First-principles data

With HSE06, we obtain for the vacancy-N pair (V_O–N_O) in monoclinic HfO₂ [No. 14] (4-fold Hf-coordinated O site (mean distance 2.20 Å) and 3-fold Hf-coordinated O site (mean distance 2.08 Å), total magnetic moment 1 μB for q = +2 and 0 μB for q = +1, metastable configuration for q = +2) (remark: one charge is never the lowest (negative U); the host also self-traps holes; such energies were too low in their lab check) a vertical photoionization energy (hole release from charge +2) of 2.11 eV.
Calculations on N on O's site next to interstitial H in beta-Ga2O3 [C2/m] (on the O site with 3 Ga neighbours at a mean 1.87 Å, net spin 1 μB at charge +1 and 0 μB at charge 0, in a metastable form at charge +1) with HISS (remark: one charge is never the lowest (negative U); the host also self-traps holes; such values missed their lab check) yield a vertical photoionization energy (hole release from charge +1) of 2.99 eV.
With DD-r2SCAN, we obtain for Se on the O site (Se_O) in bixbyite In₂O₃ (net spin moment: 0 μB for charge +2, 1 μB for charge +1) (remark: one charge is never the lowest (negative U); such values missed their lab check) a vertical photoionization energy (electron release from charge +1) of 3.08 eV.
With HSE06, we obtain for the vacancy-C pair (V_As–C_As) in GaAs (net spin moment: 1 μB for charge -1, 0 μB for charge -2) (remark: one charge is never the lowest (negative U); the pair isn't bound at some charges; such energies were too low in their lab check) a vertical photoionization energy (electron release from charge -2) of 0.90 eV and a vertical emission energy if radiative (hole capture at charge -2) of 0.45 eV.
Calculations on the Cl-Ge pair (Clᵢ–Ge_Si) in Si (net spin moment: 0 μB for charge +1, 1 μB for charge 0) with HSE06 (remark: the pair isn't bound at some charges; depends on the cell's size; such energies were too low in their lab check) yield a vertical photoionization energy (electron release from charge 0) of 0.15 eV, a vertical emission energy if radiative (hole capture at charge 0) of 0.99 eV and a vertical photoionization energy (hole release from charge +1) of 1.11 eV.
With DD-r2SCAN, we obtain for Fe on the Zr site (Fe_Zr) in monoclinic ZrO₂ [No. 14] (net spin moment: 5 μB for charge +1, 4 μB for charge 0) (remark: the spin is unsure; a lower electronic state was found; the host also self-traps holes; such values missed their lab check) a vertical photoionization energy (hole release from charge +1) of 2.54 eV.
Calculations on La on the Hf site (La_Hf) in ZrHfO₄ [No. 7] (net spin moment: 3 μB for charge +2, 2 μB for charge +1) with DD-r2SCAN (remark: the same atoms are lower as another defect; the spin is unsure; the host also self-traps holes; such values missed their lab check) yield a vertical photoionization energy (hole release from charge +2) of 2.12 eV.
Calculations on the O-O pair (Oᵢ–Oᵢ) in ZnGaInO₄ [No. 10] (cation-ordered structure, total magnetic moment 1 μB for q = -1 and 0 μB for q = -2) with r2SCAN (remark: one charge is never the lowest (negative U); the pair isn't bound at some charges; such energies were too low in their lab check) yield a vertical photoionization energy (electron release from charge -2) of 1.30 eV and a vertical emission energy if radiative (hole capture at charge -2) of 0.49 eV.
With DD-r2SCAN, we obtain for the Ti-Ge pair (Ti_Si–Ge_Si) in 4H-SiC [No. 186] (first defect on the hexagonal (h) and second on the cubic (k) Si site, net magnetic moment 0 μB when the charge is 0 and 1 μB when it is -1) (remark: the pair isn't bound at some charges; such values missed their lab check) a vertical photoionization energy (electron release from charge -1) of 0.76 eV and a vertical emission energy if radiative (hole capture at charge -1) of 2.74 eV.
Calculations on C on Si's site next to a vacancy of O in alpha-quartz SiO2 [P3221] (net spin 1 μB at charge -1 and 0 μB at charge -2) with HSE06 (remark: it has rearranged away from the named sites; such energies were too low in their lab check) yield a vertical photoionization energy (electron release from charge -2) of 1.65 eV and a vertical emission energy if radiative (hole capture at charge -2) of 6.18 eV.
With HSE06, we obtain for Al on Ge's site next to N on Ge's site in diamond-cubic Ge [Fd-3m] (net spin 1 μB at charge -1 and 0 μB at charge -2) (remark: one charge is never the lowest (negative U); such energies were too low in their lab check) a vertical photoionization energy (electron release from charge -2) of 0.63 eV and a vertical emission energy if radiative (hole capture at charge -2) of 0.16 eV.